First-principles data

the reaction Sc(Me-amd)Cp2* → Sc(CH3NC(CH3)NCH2)Cp2* + H* on Sc/Si-terminated ScSi(010) (axes c < a < b), Me-amd: N,N'-dimethylacetamidinate / r²SCAN+rVV10//rev-vdW-DF2 (remark: the same calculation in rev-vdW-DF2 missed its lab check; further bonds break past the saddle) / TS energy vs. gas-phase reactant: -1.53 eV
amorphous oxide of In and Ga in the atomic ratio 1:2, O atom (bonded to 2 In and 1 Ga at 1.79 to 2.15 Å), pristine, quenched model 8 / r²SCAN with semicore states (remark: such values missed their lab check; a learned potential made the glass) / ¹⁷O NMR quadrupolar coupling parameter C_Q: 4.80 MHz
N on O's site near the interface of amorphous HfO2 on amorphous InGaZn4O7, 6.5 Å into the amorphous InGaZn4O7 from interface 2, at a site bonded to 1 Ga + 1 In + 2 Zn / HSE06 hybrid DFT (remark: one site in one model) / net magnetic moment (spin only) in charge state +4: 1 Bohr magnetons / minimum bond length at the N atom (N–O bond), charge state +4: 1.134 Å / Q(N) from IAO analysis, charge state +4: 0.17 e / highest Hirshfeld atomic spin density, on N, q = +4: 0.53 Bohr magnetons
Si0.5Ge0.5(100), with OH on each dimer's Si and H on its Ge, on alternate sides of the row, Cl atom (bonded to Si of the surface) of reacted Cl2 (split into Cl (on Ge) and Cl (on Si)), coverage 0.82 per nm² / HSE06 ΔSCF on r²SCAN+rVV10 geometries (remark: not checked against measurements; one random arrangement of the alloy; other products may be lower) / Cl 2p3/2 binding energy shift relative to Cl bonded to Cl in gas-phase Cl₂: -4.23 eV
rutile titanium dioxide, substitutional aluminum impurity at the titanium site, net spin moment: 1 μB for charge 0, 0 μB for charge -1 / DD-r²SCAN (remark: depends on the cell's size; the host also self-traps holes; such values missed their lab check) / vertical excitation energy from the VBM to the defect level, initial charge state 0: 1.86 eV
the reaction Ir(MeCp)(cod)* → Ir(cyclo[CCH2CH2CHCHCH2CH2CH])(MeCp)* + H* on Ir(211) precovered with 5.5 H per nm², 1.82 nm² cell, cod: 1,5-cyclooctadiene / optB88-vdW//rev-vdW-DF2 (remark: the same calculation in rev-vdW-DF2 missed its lab check on clean surfaces' barriers; the barrier may be far too high, as the path may not begin at the reactant's lowest pose; it binds differently on the clean surface) / transition-state destabilization relative to the clean surface, both energies referenced to the gas (positive = less stable): 1.65 eV
antipolar orthorhombic (Pbca) ZrO2 with Sc on 6.25% of the cation sites and V on 6.25% of the cation sites, stress-free, one quasi-random Zr28Sc2V2O64 cell / HSE06 on r²SCAN+rVV10 geometries (remark: not checked against measurements) / E_HOMO − E_HOMO(polar Pca2_1 phase), anion-aligned: -0.05 eV / ΔEC relative to the polar Pca21 phase (aligned at the anions): -0.21 eV
amorphous oxide of Ga and Zn in the atomic ratio 1:1, Ga atom (bonded to 4 O; 3.13 Å from the defect) at an O vacancy holding two H (charge 0; as two H on metals; the missing O was bonded to 2 Ga and 1 Zn; nearest metals Ga at 1.7 Å, Ga at 2.0 Å, Zn at 2.4 Å, Zn at 3.0 Å and Zn at 3.3 Å) / LAK on r²SCAN geometries (remark: such values missed their lab check; a learned potential made the glass) / ⁷¹Ga QCC (C_Q): -11.3 MHz
low quartz (silica), interstitial iridium atom, charge 0, spin 1/2, about C1 symmetry, nucleus: O with 2 Si at 1.61 to 1.63 Å, 2.71 Å from the atom with the most spin / HSE06 hybrid DFT / ¹⁷O HFC principal value Aii (lowest in magnitude): -39.6 MHz / ¹⁷O HFC principal value Aii (second largest in magnitude): -39.7 MHz / ¹⁷O principal hyperfine coupling constant (largest in magnitude): -55.9 MHz / core-polarisation term of the isotropic ¹⁷O HFCC: 3.47 MHz
bare β-Ga2O3(010), Si atom (in SiH3; bonded to 3 H, and to O of the surface) of reacted SiH4 (split into SiH3 (on O) and H (on Ga)), coverage 0.73 per nm² / HSE06 ΔSCF on r²SCAN+rVV10 geometries (remark: not checked against measurements; the surface is metastable, as it has a lower form; other products may be lower) / Si 2p3/2 core-level shift with respect to Si bound to 4 H atoms in gaseous SiH₄: 0.08 eV
amorphous In₂O₃ (a-In₂O₃), In atom (bonded to 5 O; to 6 O without the defect; 2.89 Å from the defect) at an O vacancy holding two H (charge +2; as one H on metal and a hydroxyl; the missing O was bonded to 3 In; nearest metals In at 2.2 Å, In at 2.3 Å, In at 2.4 Å, In at 3.2 Å and In at 3.2 Å) / HSE06 on r²SCAN geometries (remark: such values missed their lab check, which had only other elements; a learned potential made the glass) / nuclear quadrupole interaction constant C_Q(¹¹⁵In): -351 MHz
Ge(111), H-capped at every top Ge atom, with Cl in place of 2.4 H per nm², 1.25 nm² supercell / HSE06//r²SCAN+rVV10 (remark: r2SCAN+rVV10 missed its lab check on level shifts) / HOMO level of the slab's upper half relative to vacuum: -5.56 eV / lowest unoccupied state in the upper half of the slab, referenced to the vacuum level: -4.40 eV
clean Al(111), ordered monolayer of the thiol C11H25NS (R-SH → RS* + ½ H2, R = 11-aminoundecyl), 4.84 molecules/nm², 1 per cell / rev-vdW-DF2 / N_gauche in the tails: 0 per cell / average number of bonds to the surface: 2 per molecule / mean bonding distance between sulfur in the molecule and aluminum in the surface: 2.45 Å
copper (Fm3̄m), (100) cleavage through a layer of substitutional La on Cu sites, 3.92 La atoms/nm² (1 per 4 primitive surface cells), charge-neutral supercell, cleaved between atomic layers 1.79 Å apart / RPBE on rescaled r²SCAN geometries (remark: not checked against measurements) / energy per unit cross-sectional area to cleave into two relaxed surfaces: 0.931 J/m^2
zirconium trialuminide (I4/mmm), isolated 1.22 nm thick (101) slab, D0₂₃, 25 atomic layers, symmetric Al termination, cleaved 0.49 Å above the next Al plane / r2SCAN meta-GGA / Fermi-level DOS per atom: 0.596 states/(eV atom)
diffusion of the interstitial C in bulk NiSi2 / DFT (PBEsol) (remark: the same calculation in r2SCAN missed its lab check) / activation energy for migration: 0.50 eV
polar orthorhombic (Pca21) ZrO2 with Se on 6.25% of the anion sites, stress-free, Zr32O60Se4 cell, uniform polarization reversal with oxygen crossing the cation planes, through Pbcm / DFT-LDA (remark: not checked against measurements) / polarisation switching barrier: 69.4 meV per formula unit / end-point energy difference of the switching path (final minus initial) at fixed dopant arrangement: -0.4 meV per formula unit / Ps = ΔP/2 along the c axis: 54.9 μC cm⁻²
non-crystalline WO₃, reaction W-O + H2S → W-SH + H-O of one molecule with one W-O bond, in the pre-reactive complex for attack at W in 4-fold O coordination, at a typical 1.81 Å bond to a leaving O that links 2 W at an angle of 124° / r²SCAN+rVV10 (remark: a learned potential made the glass; its cells are open ones, with large voids) / atoms-in-molecules (AIM) charge on the W undergoing attack: 2.88 e / atoms-in-molecules (AIM) net charge of the leaving oxygen: -1.10 e / AIM charge on the sulfur atom from the reactant molecule: 0.07 e / q_Bader(transferred H): 0.05 e
bare Pd(111), ordered monolayer of the carboxylic acid C11H5F17O2 (R-COOH → RCOO* + ½ H2, R = 1H,1H,2H,2H-perfluorodecyl), 2.54 molecules per nm², 1 per cell / r²SCAN+rVV10 on rev-vdW-DF2 geometries (remark: this kind of calculation missed its lab check; r2SCAN+rVV10's magnetism here may be an artefact; such changes were mostly too negative; without spin, though the layer may be magnetic) / work function shift ΔΦ on coating: -0.38 eV
O vacancy in amorphous In–Si–Zn–O with a cation ratio In:Si:Zn of 3:1:2, site average / HISS + transition-state theory with r²SCAN prefactors (remark: a learned potential made the glass; not checked against measurements; in r2SCAN it would probably ionise first at most sites; a larger cell would probably lower r2SCAN's barrier at most sites) / base-10 logarithm of the transition-state-theory rate (per second) for the lowest-barrier vacancy hop, q = 0, 100 °C: -12.9 / base-10 logarithm of the transition-state-theory rate (per second) for the lowest-barrier vacancy hop, q = 0, 250 °C: -5.2 / base-10 logarithm of the transition-state-theory rate (per second) for the lowest-barrier vacancy hop, q = 0, 400 °C: -1.0
zinc blende Zn0.67Mg0.33O with In on 4.17% of the cation sites and compensating vacancies on 2.08% of the cation sites, stress-free, one quasi-random Zn29Mg16In2O48 cell / DFT (PBEsol) (remark: not checked against measurements) / energy above the wurtzite phase: 36.1 meV per formula unit
hydroxylated h-La₂O₃(0001) with 10.0 OH nm⁻², N atom (bonded to 2 H and C, and to La of the surface; donating 2 H bonds to O) of intact adsorbed aniline, adsorbed at an areal density of 0.83/nm² / r²SCAN ΔSCF on r²SCAN+rVV10 geometries (remark: not checked against measurements; one of several forms of this termination; the surface is metastable, as it has a lower form; a bond of the surface opens; a little less sure, as it converged slowly) / N 1s CLS vs. N bonded to 2 H and C in gaseous benzenamine: -2.00 eV / final-state (screening) part of the N 1s shift (relative to N bonded to 2 H and C in gaseous aniline): -1.56 eV
a-InGaZnO₄ obtained at a quenching rate of 270 K ps⁻¹, O atom (bonded to 2 Ga and 2 Zn; 3.17 Å from the defect) at an O vacancy with one H 2.1 Å away (charge -1; as H on metal; the missing O was bonded to 1 Ga and 3 Zn; the metals nearest to the vacant site are Ga at 1.7 Å, Zn at 1.8 Å, Zn at 2.0 Å, Zn at 2.6 Å and Zn at 2.7 Å) / LAK on r²SCAN geometries (remark: such values missed their lab check; a learned potential made the glass; it may ionize in a larger cell; metals trap two of the electrons, and in HSE06 such forms are almost never as stable as charge +1; includes a lasting rearrangement of the glass) / ¹⁷O NMR quadrupolar coupling parameter C_Q: 3.05 MHz
SiO₂/4H-SiC (polar faces), C atom (bonded to 3 Si at 1.87 to 1.89 Å and 1 Sb at 2.09 Å; bonded to the added Sb; 1.4 Å into the 4H-SiC from the interface at the Si face (0001) of 4H-SiC) at a Si dangling bond (backed by three C) with Sb in place of the Si (charge +1; spin moment 1 μB; 0.5 Å into the 4H-SiC from the interface at the Si face (0001) of 4H-SiC) in a stack / HSE06 hybrid DFT (remark: one small model of the interface) / carbon partial atomic charge (IAO scheme, ground state): -1.05 e
amorphous multicomponent oxide with In, Ga and Zn cations in a mole ratio of 5:1:3, In atom (bonded to 6 O; 2.33 Å from the defect) at interstitial H (charge -1; as a hydroxyl; nearest metals In at 2.3 Å, Zn at 2.5 Å, In at 2.5 Å, In at 2.7 Å and Zn at 3.0 Å) / HSE06 on r²SCAN geometries (remark: such values missed their lab check, which had only other elements; a learned potential made the glass; metals trap two of the electrons, and in HSE06 such forms are almost never as stable as charge +1; includes a lasting rearrangement of the glass) / nuclear quadrupole interaction constant C_Q(¹¹⁵In): 216 MHz
wurtzite BeO (P63mc), B on Be's site next to a vacancy of O, charge +1, atom: B with 3 O at 1.53 Å, part of the defect / r²SCAN ΔSCF (remark: such values missed their lab check, which had only other elements) / B 1s core-level binding energy shift relative to substitutional B on the Be site in charge state +1: -1.95 eV / initial-state component of the B 1s XPS chemical shift, referenced to boron substituting for beryllium in the +1 charge state: -0.71 eV / final-state component of the B 1s CLS (vs. B_Be with q = +1): -1.24 eV
gaseous ZnMe(NHMe), name: methyl(methylamido)zinc / G0W0@ωB97X-D3(BJ)//ωB97X-D3(BJ) (remark: not checked against measurements) / EB of occupied level 2 (numbered from the HOMO, degenerate levels grouped): 10.4 eV / EB of occupied level 3 (numbered from the HOMO, degenerate levels grouped): 11.9 eV / EB of occupied level 4 (numbered from the HOMO, degenerate levels grouped): 13.7 eV / EB of occupied level 5 (numbered from the HOMO, degenerate levels grouped): 13.7 eV / EB of occupied level 6 (numbered from the HOMO, degenerate levels grouped): 14.4 eV / EB of occupied level 7 (numbered from the HOMO, degenerate levels grouped): 15.2 eV
W(110), with half a layer of O in threefold hollows (2×1), C atom (in C2H5; bonded to 3 H and C) of the adsorbed product of the step ZnEt2 → ZnEt* + Et*, coverage 0.88 per nm² / PBEsol ΔSCF on r²SCAN+rVV10 geometries (remark: not checked against measurements; the product may have lower forms) / ΔBE (C 1s, adsorbate-free surface WF added) vs. C bonded to 3 H and C in DEZn gas: -1.11 eV
reaction Al(acac)* → Al* + acac* on Al-terminated NiAl(100), acac: acetylacetonate / rev-vdW-DF2 (remark: this method puts whole depositions too far uphill) / reaction energy with each species adsorbed separately: -0.66 eV
Al(C₂H₅)₂F* on Al/Ru-terminated RuAl(110) / RPBE//rev-vdW-DF2 (remark: the same calculation in rev-vdW-DF2 missed its lab check) / adsorption energy (negative values indicate binding): -0.64 eV / formation energy referenced to solid Al and gas-phase CH₄, HF and H₂: 1.29 eV
amorphous multicomponent oxide with In, Ga and Zn cations in a mole ratio of 3:1:2, In atom (bonded to 5 O; 3.07 Å from the defect) at an O vacancy holding one H (charge -1; as H on metal; the missing O was bonded to 1 In and 3 Zn; nearest metals Zn at 1.7 Å, Zn at 1.9 Å, In at 2.0 Å, Zn at 2.1 Å and Zn at 3.3 Å) / LAK on r²SCAN geometries (remark: such values missed their lab check, which had only other elements; a learned potential made the glass; it may ionize in a larger cell; metals trap two of the electrons, and in HSE06 such forms are almost never as stable as charge +1) / nuclear quadrupole interaction constant C_Q(¹¹⁵In): 149 MHz
a-Al₂O₃ with F (reconstructed), one impact of a neutral 15 eV Ar atom, at normal incidence, aiming point 0.1 Å from the highest-lying atom (F), impact line 0.07 Å from F 1.3 Å higher than the top and 0.98 Å from Al at the top, slab temperature 0 K / r2SCAN meta-GGA (remark: not checked against measurements; one trajectory, not a mean; a learned potential made the glass) / reaction energy for initial slab + free projectile → relaxed slab + outgoing species at rest: 1.36 eV